Formula, Space group, Case, Method, Remark, Result
hydrogenated amorphous silicon carbide (SiC:H) with 42% H (modelled as Si40C44H60), -, "reaction Si-C + NH3 → Si-NH2 + H-C of one molecule with one Si-C bond, at one 1.91 Å bond picked for a low transition state and for a low product, with the attacked Si bonded to 1 H and 3 C, and the leaving C to 1 H and 3 Si at angles of 101°, 103° and 131° to the bond, before the molecule comes", r2SCAN+rVV10, the glass is a bond-switching model, net charge on the attacked Si by Bader partitioning 2.72 e; net atomic charge of the leaving C from Bader analysis -2.05 e
the transition state for diffusion of H into the Si-terminated C54-TiSi2(111) surface, -, "axes a < b < c, 1.5 H atoms/nm², between its most stable site on the surface and that up to 2.15 Å deep", rev-vdW-DF2, the clean surface is partly reconstructed, largest atomic displacement in the host lattice 0.61 Å; host-lattice strain energy 0.45 eV
fluorine interstitial defect in amorphous In-Ga-Zn oxide of metal composition In:Ga:Zn = 1:1:2, -, "at a site where it rests at charge -1 as a fluoride ion, with F bonded to Ga at 2.05 Å, In at 2.15 Å, Fermi level at the conduction band minimum, against ½F2", DD-PBE0, a learned potential made the glass; not checked against measurements; one site in one model, formation energy of the defect in the -1 charge state -3.20 eV
a-InGaO (In:Ga = 1:1), -, "O atom (bonded to 1 In and 2 Ga; 2.74 Å from the defect) (the lower in coupling of 2 such) at an O vacancy (charge 0; the missing O was bonded to 1 In and 2 Ga; nearest metals Ga at 1.5 Å, Ga at 1.6 Å, In at 2.3 Å, In at 3.5 Å and Ga at 3.6 Å)", DFT (r2SCAN), such values missed their lab check; a learned potential made the glass; includes a lasting rearrangement of the glass, C_Q (e²qQ/h) of ¹⁷O 4.12 MHz; EFG asymmetry parameter η 0.53
"W-segregated Ru(0001)/3C-SiC(111) coincidence interface, Si-terminated", -, "one solute atom per 0.76 nm², matched at 4:3 surface cells, rotated by 30°, SiC strained by 1.4% and 1.4%", DFT (r2SCAN), "not checked against measurements; an idealized interface, with no sites tried inside the SiC; includes a transfer of charge that parted faces wouldn't have", "ΔE_seg^s, bulk Ru substitutional site → SiC fracture surface (negative if segregation is favored) 2.56 eV"
clean Si(001)-(2×1) with rebonded SB steps, -, "reaction C2H4(g) → C2H4* (addition to dangling bonds; one C atom bonds to each site) at the two atoms of the upper terrace's last dimer (bare Si and bare Si), 4.73 nm² cell", r2SCAN+rVV10, "this method missed its lab check on barriers; no saddle was found; the barrier from the intact adsorbed state is unknown; the steps were kept buckled, though a level form with spins is lower in some methods", "E_act, measured from the start of the reaction coordinate 0.00 eV"
bare monoclinic HfO2(-111), -, "ordered monolayer of the sulfonic acid C10H5F17O3S (R-SO3H → RSO3* + H*, R = 1H,1H,2H,2H-perfluorodecyl, H* on a surface anion)", rev-vdW-DF2, this kind of calculation missed its lab check, grafting density that minimizes the energy per molecule (candidates 2.29 and 3.44) 2.29 molecules/nm²
gas-phase dissociative electron attachment e⁻ + CuCp(C2Me2) → Cu(C2Me2) + Cp⁻, -, C2Me2: 2-butyne, r2SCAN-D4//ωB97X-D3(BJ), not checked against measurements, minimum energy thermochemically required for the reaction at 0 K 1.94 eV
α-Si3N4, P31c, "O_N defect, on the 6c site with 3 Si neighbours at a mean 1.73 Å", r2SCAN with HSE06 band edges, this method missed its lab check, upper limit of the stable charge-state range 1 e; lowest thermodynamically stable charge state -1 e
a-In2O3, -, "In atom (bonded to 6 O at 2.13 to 2.29 Å) (the higher in coupling of 2 such), defect-free, quenched sample 4", LAK on r2SCAN geometries, "such values missed their lab check, which had only other elements; a learned potential made the glass", ¹¹⁵In nuclear quadrupole coupling constant (C_Q) 183 MHz
gas-phase reaction ZnMe(iPr) → ZnHMe + propene, -, -, PBE0-D3(BJ), not checked against measurements, "HTS − H_reactants at 298 K, single step 187.0 kJ mol⁻¹; one-step activation entropy at 298 K and 1 bar 1 J/(mol K)"
elementary step CH2C* + * → CHC* + H* on Mo(110), -, -, harmonic transition-state theory on r2SCAN+rVV10//rev-vdW-DF2, the same calculation in rev-vdW-DF2 missed its lab check on barriers; the saddle is mainly another motion than the bond's breaking, "log10 of the forward rate constant in s⁻¹ at 200 °C 11.9; log10 of the forward rate constant in s⁻¹ at 300 °C 12.0; log10 of the forward rate constant in s⁻¹ at 400 °C 12.1; log10(k_rev/s⁻¹) at 300 °C, per site at unit coverages 2.5"
amorphous SiO2 film surface with an areal OH density of 4.1/nm², -, "H2O adsorbed on a full inhibitor layer of butylphosphonic acid (bound by BuPO3H2 + OH* → PC4H10O3* + H2O; 3.4 per nm²), 1.45 nm² cell, gas at 10 Pa", transition-state theory on optB88-vdW//r2SCAN+rVV10, r2SCAN+rVV10 missed its lab check on layers' densities and losses; one patch of a glass that a learned potential made; the slab has a lower form, "log10 of the equilibrium fractional coverage of the molecular (non-dissociated) precursor state at 250 °C, ignoring its reactions -3.4"
ordered Hf0.5Zr0.5O2, Pc, "C_O-H_i pair, polar orthorhombic phase, Hf and Zr in alternate (001) planes, charge 0, spin 1/2, on the O site with 2 Hf and 1 Zr at a mean 2.11 Å, about C1 symmetry, nucleus: O with 2 Hf at 2.05 to 2.16 Å and 1 Zr at 2.15 Å, 2.83 Å from the atom with the most spin", PBEsol on HSE06 geometries, this charge is never the stable one, "¹⁷O isotropic hyperfine coupling constant -3.71 MHz; axial component of the ¹⁷O hyperfine tensor, (A∥ − A_iso)/2 -3.75 MHz; oxygen-17 quadrupole coupling constant (QCC) 1.37 MHz; N↑ − N↓ in the atom's Voronoi cell 0.025 electrons"
single gas-phase pair of neutral In and W atoms, -, "lowest electronic state found, relative to the separate atoms", scalar-relativistic MP2, "not checked against measurements; lacks spin-orbit coupling, which matters here", energy relative to the separated atoms at R = 1.1 Å 174.8 eV; energy relative to the separated atoms at R = 1.2 Å 114.8 eV; energy relative to the separated atoms at R = 1.3 Å 76.17 eV; energy relative to the separated atoms at R = 1.4 Å 50.61 eV; energy relative to the separated atoms at R = 1.5 Å 33.43 eV; energy relative to the separated atoms at R = 1.6 Å 22.03 eV
"O2_ads → 2 O_ads on Ru(0001) (preadsorbed Cp, 1.9 nm⁻²)", -, 1.59 nm² cell, harmonic transition-state theory on optB88-vdW//rev-vdW-DF2, the same calculation in rev-vdW-DF2 missed its lab check on clean surfaces' barriers; any barrier to entering the layer is left out; the saddle is mainly another motion than the bond's breaking, "log10 of the reactive uptake coefficient at 300 °C, excluding site blocking by the layer 0.0"